First-principles data

Compound  Symmetry  measured  Theory  Result
NaCaLuF$_6$  P3  -  HSEsol  computed smallest direct band-gap energy E$_g$,dir 9.80 eV; crystallographic density D$_x$ 5.59 g/cc; energy relative to the most stable decomposition products -3 meV atom⁻¹
chalcopyrite copper indium diselenide  I-42d  band gap = 1.02 eV (chalcopyrite, approximate), band gap = 1.0 eV (chalcopyrite, 298 K)  hybrid DFT (HSE06)  computed smallest direct band-gap energy E$_g$,dir 0.75 eV; computed band gap in the presence of spin-orbit coupling 0.67 eV
copper(II) metaborate  I-42d  optical gap = 3.8 eV (onset of charge-transfer absorption; weaker crystal-field absorption at 1.35-2.5 eV)  r2SCAN+U  computed smallest direct band-gap energy E$_g$,dir 2.07 eV
RhAsPo  P2$_1$3  -  hybrid DFT (HSE06)  computed smallest direct band-gap energy E$_g$,dir 0.93 eV
PtSc7W12O48  P1  -  hybrid DFT (HSE06)  computed smallest direct band-gap energy E$_g$,dir 2.76 eV
Cs$_2$Mn$_3$S$_4$  Ibam  -  hybrid DFT (HSE06)  computed smallest direct band-gap energy E$_g$,dir 3.55 eV
cubic aluminum antimonide  -  smallest direct gap = 2.22 eV (300 K, optical), density = 4.26 g/cm³ (cubic, 298 K)  r2SCANh  computed smallest direct band-gap energy E$_g$,dir 2.52 eV; crystallographic density D$_x$ 4.22 g/cc; energy relative to the most stable decomposition products -307 meV atom⁻¹
TlNbOI4  C2  -  hybrid DFT (HSE06)  computed smallest direct band-gap energy E$_g$,dir 1.20 eV